Relaxed structures from a DFT study of the aqueous cleavage of the Si-H bond of Si-H on the dimer of a nine-atom cage cut from Si(100) and capped with H (a cluster model of silicon) by acid hydrolysis with H3O⁺; 3 further explicit waters

They can include metastable forms and fragments. Learned potentials proposed many of the starting structures.

The reactants' complex (23 H, 4 O and 9 Si atoms, charge +1, singlet), relaxed in B3LYP-D4 in a continuum of water:
36
pbc="F F F"
Si -0.038 0.77 3.794
Si -0.783 1.628 1.729
Si -2.051 -0.055 0.694
Si -0.386 -1.667 0.282
Si -0.178 -2.793 2.338
Si 1.134 -1.258 3.54
Si 2.875 -0.982 1.987
Si 1.646 -0.464 0.047
H 2.372 -0.755 -1.22
Si 1.093 1.806 0.328
O -0.556 0.405 -2.524
O -1.849 2.63 -2.379
O 1.615 0.612 -3.887
O -2.082 -1.473 -3.388
H -1.207 0.55 4.691
H 0.851 1.767 4.455
H -1.516 2.909 1.939
H -3.095 -0.595 1.608
H -2.726 0.432 -0.537
H -0.687 -2.564 -0.868
H 0.56 -4.081 2.204
H -1.499 -3.076 2.962
H 1.584 -1.76 4.869
H 3.838 0.094 2.347
H 3.631 -2.259 1.852
H 0.773 2.503 -0.945
H 2.204 2.545 0.988
H -1.069 1.288 -2.485
H -1.15 -0.331 -2.911
H 0.291 0.512 -3.084
H -2.626 2.498 -1.81
H -1.303 3.278 -1.904
H 1.815 1.522 -4.158
H 2.359 0.349 -3.32
H -1.873 -2.292 -2.908
H -1.969 -1.694 -4.327

The products' complex (23 H, 4 O and 9 Si atoms, charge +1, singlet), relaxed in B3LYP-D4 in a continuum of water:
36
pbc="F F F"
Si -1.247 -3.296 1.212
Si -0.429 -2.661 -0.901
Si -2.129 -1.587 -2.117
Si -2.498 0.316 -0.782
Si -3.819 -0.447 1.01
Si -2.195 -1.475 2.363
Si -0.637 0.281 2.491
Si -0.379 0.769 0.202
H -0.285 1.963 -3.386
Si 1.075 -0.873 -0.643
O 3.858 1.782 -2.105
O 3.479 1.113 1.992
O 0.246 2.309 -0.128
O 2.815 2.673 0.063
H -2.275 -4.36 1.042
H -0.133 -3.867 2.021
H 0.168 -3.833 -1.6
H -3.361 -2.409 -2.269
H -1.632 -1.226 -3.472
H -3.067 1.479 -1.513
H -4.897 -1.369 0.562
H -4.445 0.685 1.75
H -2.706 -1.912 3.692
H 0.651 -0.084 3.14
H -1.232 1.431 3.228
H 2.2 -1.164 0.286
H 1.639 -0.473 -1.962
H 3.253 1.17 -2.557
H 4.037 2.485 -2.751
H 1.809 2.596 -0.024
H 2.8 1.129 2.687
H 3.492 0.191 1.683
H -0.284 3.087 0.113
H 3.227 2.322 -0.81
H 3.093 2.047 0.829
H -0.193 1.209 -3.345

The products' complex (23 H, 4 O and 9 Si atoms, charge +1, singlet), relaxed in B3LYP-D4 in a continuum of water:
36
pbc="F F F"
Si -2.766 -2.274 1.807
Si -3.529 -0.403 0.598
Si -3.08 -0.694 -1.691
Si -0.727 -0.774 -1.679
Si -0.178 -2.948 -0.963
Si -0.505 -2.747 1.356
Si 0.804 -0.838 1.771
Si -0.131 0.598 0.166
H 2.825 -1.258 -2.216
Si -2.141 1.444 1.036
O 3.263 1.457 -1.129
O 0.926 1.887 -0.287
O 0.375 4.293 -0.116
O 4.562 0.979 1.38
H -2.937 -2.02 3.265
H -3.595 -3.457 1.447
H -4.96 -0.131 0.906
H -3.582 0.48 -2.457
H -3.677 -1.929 -2.264
H -0.084 -0.347 -2.949
H 1.246 -3.275 -1.245
H -1.042 -3.976 -1.601
H -0.057 -3.935 2.134
H 0.697 -0.293 3.15
H 2.233 -1.122 1.466
H -2.595 2.63 0.261
H -2.018 1.809 2.471
H 4.166 0.157 1.707
H 3.28 0.679 -1.715
H 3.633 2.188 -1.651
H 0.269 4.561 0.813
H 1.885 1.73 -0.659
H 0.678 2.923 -0.209
H -0.478 4.491 -0.539
H 4.135 1.124 0.512
H 3.106 -1.007 -2.878
